Simulation summary

Formula & Space group & System & Functional & Remark & Result \\
\hline
Al1 Au2 Ba1 Sn1 & P4/nmm & neutral aluminum vacancy defect (Vac_Al), 30-atom host supercell & PBEsol & - & density of states N(E) averaged over approximately EF ± 0.4 eV 0.439 states/eV per atom \\
Ge2 Ni2 Pd4 Si1 & Amm2 & zinc replacing palladium (Zn_Pd) (site 1 of 3), sublattice concentration 1/16 & HSE06 & - & density of states N(E) averaged over approximately EF ± 0.4 eV 0.147 states/eV per atom \\
Pb7 Sn2 & P-31m & - & PBEsol & - & density of states N(E) averaged over approximately EF ± 0.4 eV 0.458 states/eV per atom \\
La1 P1 Pd1 & P6_3/mmc & barium replacing lanthanum (Ba_La), sublattice concentration 1/8 & r2SCAN & doubtful & density of states N(E) averaged over approximately EF ± 0.4 eV 0.188 states/eV per atom \\
Cd1 Ir8 Mo23 & I-4m2 & - & HSEsol & - & density of states N(E) averaged over approximately EF ± 0.4 eV 0.740 states/eV per atom \\
Ag2 In3 La3 Rh1 & P31m & neutral indium-on-silver antisite (In_Ag), 27-atom host supercell & SOGGA & - & density of states N(E) averaged over approximately EF ± 0.4 eV 0.854 states/eV per atom \\
CuO & P42/mmc & Br substituting for O, 1 in 16 & HSE06 & - & density of states N(E) averaged over approximately EF ± 0.4 eV 0.309 states/eV per atom \\
Al1 Co1 Si1 & F-43m & - & HSE06 & - & density of states N(E) averaged over approximately EF ± 0.4 eV 0.487 states/eV per atom \\
Al5 Ru8 Ti3 & I4mm & tin replacing aluminum (Sn_Al) (site 1 of 5), sublattice concentration 1/10 & SCAN+rVV10 & - & density of states N(E) averaged over approximately EF ± 0.4 eV 0.621 states/eV per atom \\
Cu4Zn8Sn & C2/m & neutral Zn vacancy (14-fold site), 26-atom cell & BEEF-vdW & - & density of states N(E) averaged over approximately EF ± 0.4 eV 0.294 states/eV per atom \\
Au2 Rh1 Zn3 & P4/mmm & neutral gold-on-rhodium antisite (Au_Rh), 24-atom host supercell & AM05 & - & density of states N(E) averaged over approximately EF ± 0.4 eV 0.287 states/eV per atom \\
Ni1 Ti2 & Fd-3m & hafnium replacing titanium (Hf_Ti) (6-fold site), sublattice concentration 1/16 & PBEsol & - & density of states N(E) averaged over approximately EF ± 0.4 eV 1.401 states/eV per atom \\
fcc Rh & - & ruthenium substitutional (Ru_Rh), sublattice concentration 1/27 & HISS & - & density of states N(E) averaged over approximately EF ± 0.4 eV 0.806 states/eV per atom \\
Cu2STe & P4mm & Br substituting for S, 25% Br & PBEsol+D3(BJ) & - & density of states N(E) averaged over approximately EF ± 0.4 eV 0.548 states/eV per atom \\
Ag1 Ga4 Zn7 & P-3m1 & neutral zinc vacancy defect (Vac_Zn) (site 1 of 4), 48-atom host supercell & PBEsol & - & density of states N(E) averaged over approximately EF ± 0.4 eV 0.320 states/eV per atom \\
Ti4Hf2Ir4Co2Al3Ga & Fmm2 & - & HSE06 & - & density of states N(E) averaged over approximately EF ± 0.4 eV 0.365 states/eV per atom; formation energy referenced to the P-4m2 phases of Ti2HfIr2CoAl2 and Ti2HfIr2CoGa2 -0.427 meV/atom \\
Al5 Rh1 & I4/mcm & - & LDA & - & density of states N(E) averaged over approximately EF ± 0.4 eV 0.336 states/eV per atom \\
O1 Si3 Ti5 & P6_3/mcm & neutral oxygen vacancy defect (Vac_O), 36-atom host supercell & r2SCAN & - & density of states N(E) averaged over approximately EF ± 0.4 eV 0.536 states/eV per atom \\
B4 In1 N4 P1 & R3m & arsenic replacing phosphorus (As_P), As doping level: 25% & PBEsol & - & density of states N(E) averaged over approximately EF ± 0.4 eV 0.160 states/eV per atom \\
Cu1 Ga1 Pt2 & P4/mmm & gold replacing platinum (Au_Pt), Au doping level: 6.25% & PBEsol & - & density of states N(E) averaged over approximately EF ± 0.4 eV 0.212 states/eV per atom \\
Ag1 Ba2 C1 Ir1 & P4/mmm & neutral iridium vacancy defect (Vac_Ir), 30-atom host supercell & r2SCAN & - & density of states N(E) averaged over approximately EF ± 0.4 eV 0.478 states/eV per atom \\
LaAg8Zn4 & C2/m & - & HSE06 & - & density of states N(E) averaged over approximately EF ± 0.4 eV 0.351 states/eV per atom \\
rutile-type RuO2 & - & arsenic replacing ruthenium (As_Ru), sublattice concentration 1/8 & r2SCAN & - & density of states N(E) averaged over approximately EF ± 0.4 eV 0.544 states/eV per atom \\
O8 Sn1 V3 & P2 & bismuth replacing vanadium (Bi_V) (site 2 of 3), sublattice concentration 1/6 & r²SCAN+D3(BJ) & - & density of states N(E) averaged over approximately EF ± 0.4 eV 0.170 states/eV per atom; electron spin polarization in an energy window around EF 88.75 %; total spin moment per cell 4 μB; maximum local spin moment 1.438 μB \\
C3 Sn2 Zr5 & C2/m & - & LDA & - & density of states N(E) averaged over approximately EF ± 0.4 eV 0.302 states/eV per atom \\
C2 Hf1 N2 Ti3 & P4/mmm & - & LDA & - & density of states N(E) averaged over approximately EF ± 0.4 eV 0.315 states/eV per atom \\
NiAu2In & P4/mmm & Pt substituting for Au, 1 in 16 & HSE06 & - & density of states N(E) averaged over approximately EF ± 0.4 eV 0.351 states/eV per atom \\
La3YNi8 & Cm & - & PBEsol & - & density of states N(E) averaged over approximately EF ± 0.4 eV 0.637 states/eV per atom \\
Ag1 Gd1 Si1 & P-62m & yttrium replacing gadolinium (Y_Gd), sublattice concentration 1/9 & r2SCAN & - & density of states N(E) averaged over approximately EF ± 0.4 eV 0.193 states/eV per atom; electron spin polarization in an energy window around EF 3.32 %; total spin moment per cell 56.5 μB; maximum local spin moment 7.104 μB \\
N1 W2 & P6_3/mmc & carbon replacing nitrogen (C_N), sublattice concentration 1/8 & r2SCAN & - & density of states N(E) averaged over approximately EF ± 0.4 eV 0.489 states/eV per atom \\
Ag1 Cu19 & P-1 & - & HSE12s & - & density of states N(E) averaged over approximately EF ± 0.4 eV 0.218 states/eV per atom \\
antiperovskite Sc3InN & Pm-3m & oxygen replacing nitrogen (O_N), sublattice concentration 1/8 & optB88-vdW & - & density of states N(E) averaged over approximately EF ± 0.4 eV 0.517 states/eV per atom \\